Calculated properties

Crystal, Case, Theory, Remark, Result
bare W(110) slab, "MoCl5 adsorbed on a full inhibitor layer of isopropanol (bound by iPrOH → C3H7O* + ½ H2; 4.0 per nm²), less one molecule per cell,, 1.48 nm² cell", transition-state theory on optB88-vdW//r2SCAN+rVV10, not checked against measurements; its electronic state is in doubt; with estimated vibrations, molecular desorption activation energy from the local Arrhenius slope at 400 °C 4.47 eV; log10 of the molecular desorption rate constant in s⁻¹ at 250 °C -24.4; log10 of the molecular desorption rate constant in s⁻¹ at 400 °C -14.8; log10 of the molecular desorption rate constant in s⁻¹ at 550 °C -8.7
amorphous Si3N4 with 4.3 NH2 and 4.3 NH per nm², "MoCl5 adsorbed on a full inhibitor layer of CF3COOH (bound by CF3COOH + NH2* → C2O2F3* + NH3; 3.4 per nm²), less one molecule per cell,, 1.16 nm² cell", transition-state theory on optB88-vdW//r2SCAN+rVV10, not checked against measurements; one patch of a glass that a learned potential made; the slab has a lower form; with estimated vibrations, molecular desorption activation energy from the local Arrhenius slope at 400 °C 1.20 eV; log10 of the molecular desorption rate constant in s⁻¹ at 250 °C 6.5; log10 of the molecular desorption rate constant in s⁻¹ at 400 °C 9.1; log10 of the molecular desorption rate constant in s⁻¹ at 550 °C 10.7
a-HfO2 slab with 6.7 surface OH per nm², "HfCl4 adsorbed on a full inhibitor layer of trimethoxy(phenyl)silane (bound by SiPh(OMe)3 + H* → SiC8H11O2* + CH4O; 2.5 per nm²), 1.19 nm² cell", transition-state theory on rev-vdW-DF2//r2SCAN+rVV10, not checked against measurements; one patch of a glass that a learned potential made; with estimated vibrations, molecular desorption activation energy from the local Arrhenius slope at 250 °C 0.70 eV; log10 of the molecular desorption rate constant in s⁻¹ at 150 °C 10.4; log10 of the molecular desorption rate constant in s⁻¹ at 250 °C 12.0; log10 of the molecular desorption rate constant in s⁻¹ at 350 °C 13.1
a-SiO2 slab with 4.1 surface OH per nm², "isopropoxodimethylaluminium adsorbed on a full inhibitor layer of (dimethylamino)trimethylsilane (bound by SiMe3(NMe2) + H* → SiC3H9* + C2H7N; 2.8 per nm²), less one molecule per cell,, 1.45 nm² cell", transition-state theory on r2SCAN+rVV10, not checked against measurements; one patch of a glass that a learned potential made; the slab has a lower form; with estimated vibrations, "molecular desorption activation energy from the local Arrhenius slope at 250 °C 1.09 eV; log10 of the pre-exponential for desorption of the adsorbed molecule without reaction, in s⁻¹, at 250 °C 20.0; log10 of the molecular desorption rate constant in s⁻¹ at 150 °C 7.0; log10 of the molecular desorption rate constant in s⁻¹ at 250 °C 9.5; log10 of the molecular desorption rate constant in s⁻¹ at 350 °C 11.2"